{"compound": "monoclinic ZrO2(-111) hydroxylated to 4.5 bridged OH groups/nm²", "system": "Sn atom (bonded to 4 N, and to O of the surface) of intact adsorbed Sn(NMe2)4, adsorbate coverage of 0.75 per nm²", "method": "HSE06 ΔSCF on r2SCAN+rVV10 geometries", "remark": "its lab check passed, but had no case like this; its calibration, in a metal, may not carry over; a bond of the surface opens", "BE(Sn 3d5/2) relative to E_vac of the surface prior to adsorption (single-line experimental calibration) [eV]": 491.12}
{"compound": "hydroxylated rutile SnO2(110), with 4.7 terminal OH and 4.7 bridging OH per nm²", "system": "surface Sn atom (bonded to 6 O, and to Zn of the adsorbate; 2.1 Å below the adsorbate-free surface's top heavy atom) beside the adsorbed product of the step O-H* + O-ZnEt* → (O)2Zn* + C2H6 (earlier: ZnEt2 binds at O-H and loses Et as C2H6), coverage 0.78 per nm²", "method": "r2SCAN ΔSCF on r2SCAN+rVV10 geometries", "remark": "its lab check passed, but had no case like this; its calibration, in a metal, may not carry over; the product may have lower forms", "BE(Sn 3d5/2) relative to E_vac of the surface prior to adsorption (single-line experimental calibration) [eV]": 491.95}
{"compound": "amorphous SiO2 with a surface OH density of 4.1 nm⁻²", "system": "Sn atom (in C6H18N3Sn; bonded to 3 N, and to O of the surface) of the adsorbed product of the step O-H* + Sn(NMe2)4 → O-Sn(NMe2)3* + HNMe2, adsorbate coverage of 0.69 per nm²", "method": "PBEsol ΔSCF on r2SCAN+rVV10 geometries", "remark": "its lab check passed, but had no case like this; one small patch, and a learned potential made the glass; the surface is metastable, as it has a lower form; its calibration, in a metal, may not carry over; the product may have lower forms", "BE(Sn 3d5/2) relative to E_vac of the surface prior to adsorption (single-line experimental calibration) [eV]": 492.41}